Relaxed structures from a DFT study of the gas-phase ligand exchange Al(CH3CH(CH3)O)(CH3)2 + SiCl(CH3)3 → Al(CH3CH(CH3)O)(CH3)Cl + Si(CH3)4

They can include metastable forms and fragments. Learned potentials proposed many of the starting structures.

The reactants' complex (1 Al, 8 C, 1 Cl, 22 H, 1 O and 1 Si atoms, singlet), relaxed in ωB97X-D3(BJ):
34
pbc="F F F"
Al -0.419 1.705 -0.098
C -0.795 2.984 1.335
H -1.624 3.66 1.059
H -1.085 2.492 2.279
H 0.08 3.62 1.551
C 0.693 2.158 -1.642
H 0.901 1.297 -2.299
H 0.171 2.907 -2.265
H 1.657 2.608 -1.348
C -3.933 0.109 -0.34
H -4.113 1.135 -0.696
H -3.882 -0.554 -1.22
H -4.787 -0.2 0.285
C -2.621 0.04 0.437
H -2.704 0.721 1.309
C -2.349 -1.368 0.965
H -1.398 -1.393 1.521
H -3.153 -1.704 1.639
H -2.28 -2.077 0.124
O -1.56 0.453 -0.398
C 3.52 -0.175 -0.914
H 3.088 0.605 -1.557
H 4.067 -0.888 -1.554
H 4.241 0.295 -0.229
Si 2.201 -1.076 0.028
C 0.876 -1.796 -1.043
H 1.338 -2.464 -1.789
H 0.166 -2.381 -0.441
H 0.301 -1.019 -1.565
C 2.914 -2.318 1.211
H 3.42 -3.121 0.65
H 2.125 -2.776 1.826
H 3.652 -1.852 1.883
Cl 1.291 0.37 1.296
